According to r²SCAN, Pb4SnSe2Te3 in R-3m (+2.25% biaxial strain in the (0001) plane, other dimensions held) has an E$_{strain}$ of 9.804 meV/atom and a half-trace of the in-plane stress tensor (compression negative) of 2.096 GPa.
According to CHGNet 0.3.0 (machine-learned potential), Pb$_4$SnS$_2$Se$_3$ in R$\bar{3}$m ((0001) biaxial strain, ε$_∥$ = +2%, ε$_⊥$ = 0) has an E$_{strain}$ of 6.057 meV/atom and a half-trace of the in-plane stress tensor (compression negative) of 1.599 GPa.
According to PBEsol, ordered In$_{0.375}$Ga$_{0.625}$Sb$_{0.625}$As$_{0.375}$ in Pmm2 ((100) biaxial strain, ε$_∥$ = +1.5%, ε$_⊥$ = 0) has an E$_{strain}$ of 4.736 meV/atom and a half-trace of the in-plane stress tensor (compression negative) of 1.762 GPa.
According to PBEsol, chalcopyrite silver gallium selenide (under +0.75% shear between [110] and [001]) has an E$_{strain}$ of 0.100 meV/atom and a shear stress σ$_s$ of 0.180 GPa.
According to PBEsol, Zr$_8$V in I4/mmm ((001) biaxial strain, ε$_∥$ = +3%, ε$_⊥$ = 0) (remark: doubtful) has an E$_{strain}$ of 22.04 meV/atom.
According to r²SCAN, zinc orthotitanate (Zn$_2$TiO$_4$) in P4$_3$22 (-0.75% equibiaxial strain in (001)) has an E$_{strain}$ of 0.773 meV/atom and a half-trace of the in-plane stress tensor (compression negative) of -1.500 GPa.
According to SCAN, Al2TeO6 in P-31m (+3% biaxial strain in the (11-20) plane) has an E$_{strain}$ of 23.90 meV/atom and a half-trace of the in-plane stress tensor (compression negative) of 13.70 GPa.
According to r2SCAN+rVV10, LaYScAlO$_6$ in R3 (-1.5% [11$\bar{2}$0] uniaxial strain, lateral dimensions fixed) has an E$_{strain}$ of 2.986 meV/atom and a uniaxial stress σ (positive in tension) of -4.791 GPa.
At the PET-MAD-S 1.6 (machine-learned potential) level, Sc4S3 in Cmmm (+3.38% shear strain between [010] and [100]) shows an E$_{strain}$ of 3.477 meV/atom and a shear stress σ$_s$ of 1.704 GPa.
At the PET-MAD-S 1.6 (machine-learned potential) level, Sr$_2$YBiO$_2$Te$_3$ in Cm (+1.2% equibiaxial strain in (001)) shows an E$_{strain}$ of 1.597 meV/atom and a half-trace of the in-plane stress tensor (compression negative) of 0.759 GPa.
At the r²SCAN level, tantalum diarsenide (TaAs$_2$) in C2/m (+3% [010] uniaxial strain, lateral dimensions fixed) shows an E$_{strain}$ of 11.39 meV/atom and a uniaxial stress σ (positive in tension) of 6.624 GPa.
According to r2SCAN+D3(BJ), ordered Ge$_{0.25}$Sn$_{0.75}$S$_{1.5}$Te$_{0.5}$ in P3m1 (under +1.12% shear between [11$\bar{2}$0] and [1$\bar{1}$00]) has an E$_{strain}$ of 0.169 meV/atom and a shear stress σ$_s$ of 0.253 GPa.
At the rVV10 level, neon (Ne) in Im$\bar{3}$m (+3% equibiaxial strain in (001)) shows an E$_{strain}$ of -0.185 meV/atom and a half-trace of the in-plane stress tensor (compression negative) of 0.024 GPa.
At the EAM (force field) level, Pt$_2$CuAl in P2/m (+2% [001] uniaxial strain, lateral dimensions fixed) (remark: doubtful: it relaxed to a cell whose proportions differ from the given one's by over 8%) shows an E$_{strain}$ of 5.226 meV/atom and a uniaxial stress σ (positive in tension) of 5.851 GPa.
At the r²SCAN level, Li$_2$Ba$_2$BiSb in Imma (-2% equibiaxial strain in (001)) shows an E$_{strain}$ of 5.465 meV/atom and a half-trace of the in-plane stress tensor (compression negative) of -1.304 GPa.
At the MACE-MPA-0 (machine-learned potential) level, Sn$_2$Si$_5$C in I$\bar{4}$ ((001) biaxial strain, ε$_∥$ = +3.6%, ε$_⊥$ = 0) shows an E$_{strain}$ of 18.43 meV/atom and a half-trace of the in-plane stress tensor (compression negative) of 3.895 GPa.